Within r2SCAN, the (110) face of LiBeIrCu [F-43m] (7.8 Å slab) (remark: doubtful: it includes the strain energy of another functional's geometry) is found to have a surface energy of 1.45 J m⁻². Bi2Sb2S3Te3 [C2/m] was studied in optB88-vdW, where its formation energy per atom equals -0.25 eV/atom. Within LDA, As substituting for Se in WMoSeSTe2 [P3m1] (1 in 4) (remark: doubtful: it includes the strain energy of another functional's geometry) is found to have a ΔE_sub of 1.30 eV. Within PBE+SOC, a freestanding sheet of WVS4 [Pmmn] (1-layer) is found to have a work function of 5.85 eV.